DFT results

Compound	System	Functional	Remark	Result
indium gallium oxide (amorphous, 1 In per 5 Ga)	Ga atom (neighbours O at 1.84, 1.84 and 1.84 Å; H at 1.62 Å; nearest metal In at 2.98 Å; 1.59 Å from the defect) at an O vacancy holding one H (charge +1; as H on metal; the missing O was bonded to 1 In and 2 Ga; nearest metals Ga at 1.6 Å, In at 2.3 Å, Ga at 2.7 Å, Ga at 2.9 Å and Ga at 3.2 Å)	DFT-r2SCAN	such values missed their lab check; a learned potential made the glass; includes a lasting rearrangement of the glass	gallium-71 quadrupolar coupling C_Q 10.6 MHz; quadrupolar asymmetry parameter ηQ 0.26
gallium zinc oxide (amorphous, 5 Ga per 1 Zn)	Ga atom (bonded to 4 O; 2.97 Å from the defect) at an O vacancy with one H 4.0 Å away (charge +1; as H on metal; the missing O was bonded to 3 Ga; the metals nearest to the vacant site are Ga at 1.7 Å, Ga at 2.1 Å, Ga at 2.4 Å, Ga at 3.0 Å and Ga at 3.4 Å)	DFT-r2SCAN	such values missed their lab check; a learned potential made the glass; includes a lasting rearrangement of the glass	gallium-71 quadrupolar coupling C_Q 40.8 MHz; quadrupolar asymmetry parameter ηQ 0.34
gallium zinc oxide (amorphous, 2 Ga per 1 Zn)	Ga atom (bonded to 4 O; 3.78 Å from the defect) at interstitial H (charge -1; as a hydroxyl; nearest metals Ga at 2.3 Å, Zn at 2.4 Å, Ga at 2.5 Å, Ga at 2.5 Å and Zn at 2.7 Å)	HSE06 on r2SCAN geometries	such values missed their lab check; a learned potential made the glass; metals trap two of the electrons; includes a lasting rearrangement of the glass	gallium-71 quadrupolar coupling C_Q 17.5 MHz
a-InGaZnO (In:Ga:Zn = 4:2:3)	Ga atom (bonded to 4 O; 3.80 Å from the defect) at an O vacancy holding one H (charge -1; as H on metal; the missing O was bonded to 1 In, 1 Ga and 2 Zn; nearest metals Ga at 1.7 Å, Zn at 1.9 Å, Zn at 1.9 Å, In at 2.6 Å and Ga at 3.2 Å)	LAK on r2SCAN geometries	such values missed their lab check; a learned potential made the glass; metals trap two of the electrons, and in HSE06 such forms are almost never as stable as charge +1	gallium-71 quadrupolar coupling C_Q 17.4 MHz
a-InGaZnO (In:Ga:Zn = 2:3:1)	Ga atom (bonded to 4 O at 1.83 to 1.89 Å) (the lower in coupling of 2 such), melt-quench model no. 7, without defects	DFT-r2SCAN	such values missed their lab check; a learned potential made the glass	gallium-71 quadrupolar coupling C_Q 16.4 MHz; quadrupolar asymmetry parameter ηQ 0.75
a-InGaZnO (In:Ga:Zn = 1:3:6)	Ga atom (bonded to 4 O; 3.43 Å from the defect) at two interstitial H from a split H2 (charge 0; as one H on metal and a hydroxyl; the metals nearest to either H are Zn at 1.7 Å, Zn at 1.8 Å, Ga at 2.3 Å, Zn at 2.5 Å and In at 2.7 Å)	LAK on r2SCAN geometries	such values missed their lab check; a learned potential made the glass; the sign means little, as η is near 1	gallium-71 quadrupolar coupling C_Q -12.6 MHz
indium gallium oxide (amorphous, 1 In per 2 Ga)	Ga atom (bonded to 6 O; to 5 O without the defect; 2.99 Å from the defect) at an O vacancy (charge 0; the missing O was bonded to 1 In and 2 Ga; nearest metals Ga at 1.6 Å, In at 1.7 Å, Ga at 1.9 Å, Ga at 3.0 Å and Ga at 3.4 Å)	DFT-r2SCAN	such values missed their lab check; a learned potential made the glass	gallium-71 quadrupolar coupling C_Q 19.5 MHz; quadrupolar asymmetry parameter ηQ 0.28
a-InGaZnO (In:Ga:Zn = 3:2:1)	Ga atom (bonded to 4 O at 1.82 to 1.89 Å) (the higher in coupling of 2 such), melt-quench model no. 5, without defects	DFT-r2SCAN	such values missed their lab check; a learned potential made the glass; the sign means little, as η is near 1	gallium-71 quadrupolar coupling C_Q -10.6 MHz; quadrupolar asymmetry parameter ηQ 1
a-InGaZnO (In:Ga:Zn = 2:1:2)	Ga atom (bonded to 4 O; 3.42 Å from the defect) at an O vacancy (charge +2; the missing O was bonded to 2 In and 1 Zn; nearest metals In at 2.3 Å, Zn at 2.6 Å, Zn at 2.8 Å, In at 2.9 Å and Zn at 3.2 Å)	HSE06 on r2SCAN geometries	such values missed their lab check; a learned potential made the glass	gallium-71 quadrupolar coupling C_Q 19.2 MHz
amorphous Ga2O3	Ga atom (bonded to 6 O; to 5 O without the defect; 2.70 Å from the defect) at interstitial H (charge -1; as a hydroxyl; nearest metals Ga at 2.4 Å, Ga at 2.5 Å, Ga at 2.7 Å, Ga at 3.3 Å and Ga at 3.3 Å)	DFT-r2SCAN	such values missed their lab check; a learned potential made the glass; metals trap two of the electrons; includes a lasting rearrangement of the glass	gallium-71 quadrupolar coupling C_Q -6.0 MHz; quadrupolar asymmetry parameter ηQ 0.59
amorphous Ga-Zn oxide (Ga:Zn = 1:1)	Ga atom (bonded to 4 O; 3.11 Å from the defect) at an O vacancy (charge 0; the missing O was bonded to 2 Ga and 1 Zn; nearest metals Ga at 1.2 Å, Ga at 1.7 Å, Zn at 2.7 Å, Ga at 3.1 Å and Zn at 3.3 Å)	HSE06 on r2SCAN geometries	such values missed their lab check; a learned potential made the glass	gallium-71 quadrupolar coupling C_Q 33.1 MHz
amorphous In-Ga-Zn oxide (In:Ga:Zn = 2:1:3)	Ga atom (bonded to 4 O at 1.82 to 1.87 Å), defect-free, quenched sample 5	HSE06 on r2SCAN geometries	such values missed their lab check; a learned potential made the glass	gallium-71 quadrupolar coupling C_Q -17.5 MHz
a-InGaZnO (In:Ga:Zn = 1:4:1)	Ga atom (neighbours O at 1.84, 1.85 and 1.86 Å; H at 1.67 Å; nearest metal Zn at 2.94 Å; 1.67 Å from the defect) at an O vacancy holding one H (charge +1; as H on metal; the missing O was bonded to 3 Ga; nearest metals Ga at 1.7 Å, Ga at 1.9 Å, Ga at 2.4 Å, Ga at 3.6 Å and Ga at 3.8 Å)	HSE06 on r2SCAN geometries	such values missed their lab check; a learned potential made the glass	gallium-71 quadrupolar coupling C_Q 29.5 MHz; quadrupolar asymmetry parameter ηQ 0.35
gallium zinc oxide (amorphous, 1 Ga per 2 Zn)	Ga atom (bonded to 4 O; 3.54 Å from the defect) at an O vacancy holding one H (charge +1; as H on metal; the missing O was bonded to 1 Ga and 3 Zn; nearest metals Zn at 1.8 Å, Zn at 1.9 Å, Zn at 2.8 Å, Ga at 3.0 Å and Zn at 3.2 Å)	LAK on r2SCAN geometries	such values missed their lab check; a learned potential made the glass; includes a lasting rearrangement of the glass	gallium-71 quadrupolar coupling C_Q 9.0 MHz
a-InGaZnO (In:Ga:Zn = 1:2:1)	Ga atom (bonded to 5 O; 3.15 Å from the defect) at an O vacancy with one H 2.4 Å away (charge -1; as H on metal; the missing O was bonded to 3 Ga; the metals nearest to the vacant site are Ga at 1.4 Å, Zn at 2.0 Å, Ga at 2.3 Å, Zn at 3.0 Å and Ga at 3.2 Å)	HSE06 on r2SCAN geometries	such values missed their lab check; a learned potential made the glass; metals trap two of the electrons, and in HSE06 such forms are almost never as stable as charge +1	gallium-71 quadrupolar coupling C_Q 27.6 MHz
indium gallium oxide (amorphous, 1 In per 1 Ga)	Ga atom (bonded to 4 O at 1.83 to 1.91 Å), melt-quench model no. 5, without defects	HSE06 on r2SCAN geometries	such values missed their lab check; a learned potential made the glass	gallium-71 quadrupolar coupling C_Q 15.6 MHz
indium gallium oxide (amorphous, 2 In per 1 Ga)	Ga atom (bonded to 5 O; 3.97 Å from the defect) at an O vacancy holding one H (charge +1; as H on metal; the missing O was bonded to 2 In and 2 Ga; nearest metals Ga at 1.8 Å, In at 2.2 Å, Ga at 2.3 Å, In at 2.4 Å and Ga at 3.4 Å)	DFT-r2SCAN	such values missed their lab check; a learned potential made the glass; the structure isn't a minimum in HSE06	gallium-71 quadrupolar coupling C_Q 12.7 MHz; quadrupolar asymmetry parameter ηQ 0.52
a-InGaZnO4 (cooling rate 270 K/ps)	Ga atom (bonded to 4 O; 3.77 Å from the defect) at interstitial H (charge +1; as a hydroxyl; nearest metals Zn at 2.6 Å, In at 2.6 Å, In at 2.7 Å, Zn at 2.9 Å and Ga at 3.2 Å)	LAK on r2SCAN geometries	such values missed their lab check; a learned potential made the glass; includes a lasting rearrangement of the glass	gallium-71 quadrupolar coupling C_Q -12.8 MHz
a-InGaZnO (In:Ga:Zn = 1:3:2)	Ga atom (with a share of the trapped electrons; neighbours O at 1.88, 1.95 and 1.98 Å; nearest metal Ga at 2.52 Å; 1.64 Å from the defect) at an O vacancy holding one H (charge -1; as H on metal; the missing O was bonded to 2 Ga and 1 Zn; nearest metals Ga at 1.5 Å, Ga at 1.6 Å, Zn at 2.0 Å, Ga at 3.5 Å and Zn at 3.5 Å)	LAK on r2SCAN geometries	such values missed their lab check; a learned potential made the glass; metals trap two of the electrons, and in HSE06 such forms are almost never as stable as charge +1	gallium-71 quadrupolar coupling C_Q -28.7 MHz; quadrupolar asymmetry parameter ηQ 0.61